DFT results

1. HfPt2S10Sn2 in P3m1, Sb incorporated on the Sn sublattice (site 1 of 2), on 1 of 6 sublattice sites: r²SCAN+rVV10 calculated gap between filled and empty levels 0.000 eV
2. magnesium tetraboride in Pnma, Au incorporated on the B sublattice (6-fold site), on 1 of 32 sublattice sites: HSE03 (remark: doubtful: the k-mesh, or the interpolation on it, may be too coarse) calculated gap between filled and empty levels 0.000 eV
3. rhombohedral graphite (carbon) in R-3m, substitutional P impurity, on 1 of 50 sublattice sites: r²SCAN calculated gap between filled and empty levels 0.000 eV
4. SiGe in P63mc, V substituting for Si (site 1 of 3), 1 in 18: LDA (remark: doubtful: the moment doesn't fit the electron count, so bands are partly filled on this k-mesh) calculated gap between filled and empty levels 0.000 eV
5. BiCa2MgSb in Cmc21, neutral Ca-on-Mg antisite, periodic cell with 30 atoms: PBEsol calculated gap between filled and empty levels 0.056 eV, calculated widest gap near the Fermi level 0.221 eV
6. Sc4C3 in I-43d, Pt substituting for Sc, 1 in 16: PBEsol calculated gap between filled and empty levels 0.000 eV
7. SC16 gallium arsenide, Ge incorporated on the Ga sublattice, 6.25% Ge-doped: r²SCAN calculated gap between filled and empty levels 0.000 eV
8. In2AlPAs2 in P3m1, Ge substituting for As (site 3 of 4), 1 in 16: PBEsol+D3(BJ) (remark: doubtful: the moment doesn't fit the electron count, so bands are partly filled on this k-mesh) calculated gap between filled and empty levels 0.000 eV
9. AgCdCuSiTe4 in I-4, vanadium incorporated on the Si sublattice, on 1 of 5 sublattice sites: DD-r²SCANH calculated gap between filled and empty levels 0.873 eV, net spin moment of the cell 1 μB, largest spin moment on one atom 1.790 μB
10. At2Zn in I-42d, neutral At-on-Zn antisite, periodic cell with 30 atoms: revPBE0 calculated gap between filled and empty levels 2.008 eV, net spin moment of the cell 3 μB, largest spin moment on one atom 1.088 μB
11. CsCuSe3Zr in Cmcm: PBEsol calculated gap between filled and empty levels 0.181 eV
12. Cd2STe in P3m1, As substituting for S (site 2 of 3), 1 in 9: LDA calculated gap between filled and empty levels 0.000 eV
13. Sn4PtS9Se in P3m1, neutral Sn vacancy (site 3 of 4), 45-atom cell: optB88-vdW calculated gap between filled and empty levels 0.023 eV
14. As4Ni2Pd2TiZr2 in P1, neutral As-on-Ni antisite (site 1 of 2), periodic cell with 33 atoms: HSE06 calculated gap between filled and empty levels 0.000 eV
15. ordered Sn0.0625Ge0.875Si0.0625 in P3m1, neutral Si-on-Sn antisite, periodic cell with 64 atoms: PBEsol calculated gap between filled and empty levels 0.000 eV
16. GaK in Pnma, neutral Ga-site vacancy, periodic cell with 32 atoms: HSE06 calculated gap between filled and empty levels 0.000 eV
17. monoclinic zinc tungstate, Re incorporated on the W sublattice, on 1 of 4 sublattice sites: HISS calculated gap between filled and empty levels 2.394 eV, net spin moment of the cell 1 μB
18. GaIn3S2Se2 in P3m1, As incorporated on the S sublattice (site 4 of 4), on 1 of 12 sublattice sites: LDA calculated gap between filled and empty levels 0.000 eV
19. AlAs18In17 in R3m: MS-B86bl calculated gap between filled and empty levels 0.023 eV
20. Ga2PSb in P1, neutral Sb vacancy (site 1 of 3), 24-atom cell: LDA calculated gap between filled and empty levels 0.000 eV
21. CuGaO3SSr2 in P4/nmm, Sn incorporated on the Ga sublattice, 25% Sn-doped: LDA calculated gap between filled and empty levels 0.000 eV
22. pyrochlore lanthanum zirconate, Eu incorporated on the La sublattice, on 1 of 8 sublattice sites: HSE06 calculated gap between filled and empty levels 3.160 eV, net spin moment of the cell 6 μB, largest spin moment on one atom 5.970 μB
23. Sr6Cd4GeP7 in P1, middle pair: PBEsol calculated gap between filled and empty levels 0.000 eV
24. As2Ga3In3Sb4 in Pmm2, B incorporated on the Ga sublattice (site 1 of 3), on 1 of 6 sublattice sites: PBEsol calculated gap between filled and empty levels 0.000 eV